As dangling bond (backed by one Al, one Ga and one In) with added SH near the interface of Al2O3 on As-terminated In0.5Ga0.5As(001), 1.1 Å below the upper Al₂O₃/As-terminated In₀.₅Ga₀.₅As(001) interface (interface 1), in the In₀.₅Ga₀.₅As / HSE06 (remark: one site in one model; the site was built around H, so may be tight; a lower structure may be missing; the passivant doesn't stay bonded at the defect; the defect moves or rebonds away from this site; not checked against measurements) / passivation reaction energy (negative if exothermic) exchanging atoms with orthorhombic S8 and H2 molecules (Fermi level at mid-gap of In0.5Ga0.5As) -0.65 eV / ΔE_pass for H₂S → 1/2 H₂ passivation (exothermic < 0), E_F at midgap of In₀.₅Ga₀.₅As -0.23 eV
C dangling bond (backed by three Si, a C adatom over a second-layer C) with added SH near the interface of SiO2 on the polar faces of 4H-SiC, in a-SiO₂ 0.4 Å from interface 1, the Si-face 4H-SiC(0001)/a-SiO₂ interface / HSE06 (remark: one site in one model; the site was built around H, so may be tight; a lower structure may be missing; the passivant also bonds to other atoms; the defect moves or rebonds away from this site; not checked against measurements) / passivation reaction energy (negative if exothermic) exchanging atoms with orthorhombic S8 and H2 molecules (Fermi level at mid-gap of 4H-SiC) -0.52 eV / passivation energy using H₂S, liberating 1/2 H₂, negative when exothermic, with E_F at gap centre of 4H-SiC -0.09 eV
Ge dangling bond (backed by two Ge and one Si) with added SH near the interface of SiO2 on relaxed Si0.25Ge0.75(001), located in Si₀.₂₅Ge₀.₇₅, interface 2 at a distance of 0.5 Å / HISS (remark: one site in one model; the site was built around H, so may be tight; a lower structure may be missing; its depth differs with its charge; not checked against measurements) / passivation reaction energy (negative if exothermic) exchanging atoms with orthorhombic S8 and H2 molecules (Fermi level at mid-gap of Si0.25Ge0.75) -0.94 eV / ΔE_pass for H₂S → 1/2 H₂ passivation (exothermic < 0), E_F at midgap of Si₀.₂₅Ge₀.₇₅ -0.44 eV